DFT results

At the DFT (r2SCAN) level, RbLaRu2O6 (space group P4/mmm) shows a density of states within about 0.2 eV of the Fermi energy of 0.326 states/eV per atom, a degree of spin polarisation around EF of -63.74 % and a largest on-site spin moment of 1.400 Bohr magnetons.